First-principles data

InGaZnO4 in the amorphous phase, In atom (bonded to 5 O; 2.99 Å from the defect) at an O vacancy (charge +2; the missing O was bonded to 1 In, 1 Ga and 2 Zn; nearest metals Zn at 1.9 Å, Ga at 2.1 Å, Zn at 2.5 Å, In at 3.0 Å and Ga at 3.1 Å) | r²SCAN (remark: not checked against measurements; a learned potential made the glass; without the cell's charged background, about 0.2 eV higher per unit of positive charge; with the core hole its sign may differ) | initial-state ΔBE(In 1s) vs. the In mean in the defect-free film: 0.10 eV | change in the atom's initial-state In 1s binding energy on introducing the defect: 0.43 eV